First-principles data

crystal & case & method & remark & result \\
\hline
isolated slab with 16 metal-atom layers built from bulk ferroelectric Pca21 ZrO$_{2}$ in the (110) orientation & polar axis c, bare & r2SCAN+rVV10 & not checked against measurements & effective coordination number in cation layer 1 (counted from the surface, mean of both faces) 5.2; effective coordination number in cation layer 2 (counted from the surface, mean of both faces) 6.6; effective coordination number in cation layer 3 (counted from the surface, mean of both faces) 6.8; effective coordination number in cation layer 4 (counted from the surface, mean of both faces) 6.8; effective coordination number in cation layer 5 (counted from the surface, mean of both faces) 6.8; effective coordination number in cation layer 6 (counted from the surface, mean of both faces) 6.8 \\
unsupported 8-cation-layer Hf$_{0.5}$Zr$_{0.5}$O$_{2}$ (100) slab cleaved from the tetragonal P42/nmc phase & indexed on a 3.6 × 3.6 × 5.2 Å cell, Hf and Zr in alternate planes, with 5 H2O taken up on each face per 37 Å² cell & r2SCAN+rVV10 & not checked against measurements; some molecules are loosely bound and turn easily; sensitive to the arrangement of H & effective coordination number in cation layer 1 (counted from the face with the higher vacuum level) 5.9; effective coordination number in cation layer 2 (counted from the face with the higher vacuum level) 7.0; effective coordination number in cation layer 3 (counted from the face with the higher vacuum level) 6.8; effective coordination number in cation layer 4 (counted from the face with the higher vacuum level) 6.8; effective coordination number in cation layer 5 (counted from the face with the higher vacuum level) 6.7; effective coordination number in cation layer 6 (counted from the face with the higher vacuum level) 6.5 \\
freestanding (111)-oriented film of R3-phase HfO$_{2}$ (5 cation layers thick) & indexed on a 5.1 × 5.1 × 5.1 Å cell, in-plane lattice relaxed, with areas as cut, bare, faces named by its polarization as cut & r2SCAN+rVV10 & not checked against measurements; the film left that phase as it relaxed, and what it became depends on the search & effective coordination number in cation layer 1 (counted from the polarization's positive face) 5.7; effective coordination number in cation layer 2 (counted from the polarization's positive face) 6.7; effective coordination number in cation layer 3 (counted from the polarization's positive face) 6.6; effective coordination number in cation layer 4 (counted from the polarization's positive face) 6.7; effective coordination number in cation layer 5 (counted from the polarization's positive face) 5.7 \\
substrate-free TiO$_{2}$ film (tetragonal rutile, P42/mnm) with (100) orientation and 6 layers of cations & 2×2 cell, with 8 H2O taken up on each face per 54 Å² cell & r2SCAN+rVV10 & not checked against measurements & effective coordination number in cation layer 1 (counted from the surface, mean of both faces) 5.5; effective coordination number in cation layer 2 (counted from the surface, mean of both faces) 5.8; effective coordination number in cation layer 3 (counted from the surface, mean of both faces) 5.9 \\